We ran r2SCAN on rhombohedral Nb₃MoO₆ (space group R3, #146) and found that its a is 4.882 angstrom, its c is 16.43 angstrom, its volumetric mass density is 6.911 g/cm³ and its mean nearest-neighbour (NN) spacing is 2.091 angstrom.

We ran PBEsol on tetragonal Mn₂CoPd (space group P4/mmm, #123) and found that its a is 2.924 angstrom, its c is 6.003 angstrom, its volumetric mass density is 8.907 g/cm³, its mean nearest-neighbour (NN) spacing is 2.519 angstrom, its minimum first-shell coordination distance d_min of Co is 2.480 angstrom and its first-shell Co bond distance (max.) is 2.480 angstrom.

We ran PBEsol on LaYO3 (space group P3m1) (+1.5% uniaxial strain along [0001]) and found that its a is 3.766 angstrom, its c is 6.001 angstrom, its volumetric mass density is 6.214 g/cm³, its mean nearest-neighbour (NN) spacing is 2.311 angstrom, its minimum first-shell coordination distance d_min of La is 2.325 angstrom and its average transverse strain is -0.356 %.

We ran PBEsol on Ga3AlP3As (space group R3m) and found that its a is 3.887 angstrom, its c is 38.12 angstrom, its volumetric mass density is 4.035 g/cm³, its mean nearest-neighbour (NN) spacing is 2.367 angstrom, its minimum first-shell coordination distance d_min of As is 2.411 angstrom and its first-shell As bond distance (max.) is 2.447 angstrom.

We ran LDA on monoclinic Fe₃Ni₃Se₈ (space group C2/m, #12) (-1.5% biaxial strain in the (001) plane) and found that its a is 11.35 angstrom, its cell length b is 3.465 angstrom, its c is 11.94 angstrom, its volumetric mass density is 7.763 g/cm³, its mean nearest-neighbour (NN) spacing is 2.317 angstrom and its minimum first-shell coordination distance d_min of Se is 2.281 angstrom.

We ran PBEsol on rhombohedral ScAlO₃ (space group R3̄c, #167) (at 20 GPa) and found that its a is 5.008 angstrom, its c is 11.95 angstrom, its volumetric mass density is 4.606 g/cm³, its mean nearest-neighbour (NN) spacing is 1.861 angstrom, its minimum first-shell coordination distance d_min of Sc is 1.995 angstrom and its first-shell Sc bond distance (max.) is 1.995 angstrom. Experimentally, ScAlO3 (perovskite, Pnma) at ambient pressure has a density of 4.28 g/cm³.

We ran PBE on rhombohedral RuIrNi₂Al₄ (space group R3̄m, #166) and found that its a is 4.185 angstrom, its c is 20.53 angstrom, its volumetric mass density is 8.297 g/cm³ and its mean nearest-neighbour (NN) spacing is 2.553 angstrom.

We ran PBE on TiSnO4 (space group Pnc2) and found that its a is 5.105 angstrom, its cell length b is 4.700 angstrom, its c is 5.755 angstrom, its volumetric mass density is 5.546 g/cm³, its mean nearest-neighbour (NN) spacing is 1.928 angstrom and its minimum first-shell coordination distance d_min of O is 1.856 angstrom.

When monoclinic TaSbO₅ (space group Pm, #6) (at 6 GPa) is calculated with r2SCAN, the a is 3.802 angstrom, the cell length b is 3.767 angstrom, the c is 6.877 angstrom, the volumetric mass density is 6.952 g/cm³, the mean nearest-neighbour (NN) spacing is 1.904 angstrom and the mean distance between the antimony site and the 6 closest atoms is 1.946 angstrom.

We ran PBE on monoclinic TaNbV₂O₁₀ (space group Pm, #6) (-1% uniaxial strain along [010]) and found that its a is 4.028 angstrom, its cell length b is 3.696 angstrom, its c is 12.52 angstrom, its volumetric mass density is 4.773 g/cm³, its mean nearest-neighbour (NN) spacing is 1.785 angstrom and its minimum first-shell coordination distance d_min of Ta is 1.835 angstrom.

We ran PBE+U on Mn5FeGa2O12 (space group Cm) and found that its a is 10.43 angstrom, its cell length b is 7.561 angstrom, its c is 7.373 angstrom and its angle between the a and c axes of the conventional cell is 134.5 degrees.

We ran PBEsol on HfTiN (space group Cmmm) and found that its a is 6.954 angstrom, its cell length b is 7.508 angstrom, its c is 3.127 angstrom, its volumetric mass density is 9.780 g/cm³, its mean nearest-neighbour (NN) spacing is 2.122 angstrom and its minimum first-shell coordination distance d_min of N is 2.087 angstrom.